InGaZnO$_4$ (amorphous, low density, 4.75 g/cm³), In atom (bonded to 5 O; to 6 O without the defect; 2.46 Å from the defect) at interstitial H (charge +1; as a hydroxyl; nearest metals Zn at 2.4 Å, In at 2.5 Å, Zn at 2.8 Å, Zn at 2.9 Å and Ga at 3.2 Å) | DFT (r2SCAN) (remark: not checked against measurements; a learned potential made the glass; includes a lasting rearrangement of the glass; without the cell's charged background, about 0.2 eV higher per unit of positive charge; with the core hole its sign may differ) | initial-state In 1s core-level shift (CLS) from the mean In binding energy in the defect-free film: 0.30 eV | initial-state In 1s core-level binding energy shift relative to the same atom in the defect-free structure: 0.02 eV
amorphous In2O3, In atom (bonded to 5 O; 3.15 Å from the defect) at an O vacancy holding one H (charge +1; as H on metal; the missing O was bonded to 3 In; nearest metals In at 2.1 Å, In at 2.3 Å, In at 3.1 Å, In at 3.7 Å and In at 3.9 Å) | DFT (r2SCAN) (remark: not checked against measurements; a learned potential made the glass; includes a lasting rearrangement of the glass; without the cell's charged background, about 0.2 eV higher per unit of positive charge; with the core hole its sign may differ) | initial-state In 1s core-level shift (CLS) from the mean In binding energy in the defect-free film: -0.10 eV | initial-state In 1s core-level binding energy shift relative to the same atom in the defect-free structure: -0.13 eV
In-Ga-Zn oxide (amorphous, 5:1:6 metal atomic ratio), In atom (bonded to 5 O; 3.71 Å from the defect) at interstitial H (charge -1; as a hydroxyl; nearest metals Zn at 2.5 Å, In at 2.6 Å, In at 2.6 Å, Ga at 2.7 Å and Zn at 2.9 Å) | DFT (r2SCAN) (remark: not checked against measurements; a learned potential made the glass; it may ionize in a larger cell; metals trap two of the electrons, and in HSE06 such forms are almost never as stable as charge +1; without the cell's charged background, about 0.2 eV higher per unit of positive charge; with the core hole its sign may differ) | initial-state In 1s core-level shift (CLS) from the mean In binding energy in the defect-free film: -0.04 eV | initial-state In 1s core-level binding energy shift relative to the same atom in the defect-free structure: -0.05 eV
a-In-Ga-O (cation ratio In:Ga = 3:1), In atom (bonded to 6 O; 3.91 Å from the defect) at an O vacancy holding two H (charge +2; as one H on metal and a hydroxyl; the missing O was bonded to 1 In and 2 Ga; nearest metals Ga at 1.7 Å, Ga at 2.2 Å, In at 2.4 Å, In at 3.2 Å and Ga at 3.4 Å) | DFT (r2SCAN) (remark: not checked against measurements; a learned potential made the glass; includes a lasting rearrangement of the glass; without the cell's charged background, about 0.2 eV higher per unit of positive charge; with the core hole its sign may differ) | initial-state In 1s core-level shift (CLS) from the mean In binding energy in the defect-free film: -0.47 eV | initial-state In 1s core-level binding energy shift relative to the same atom in the defect-free structure: 0.18 eV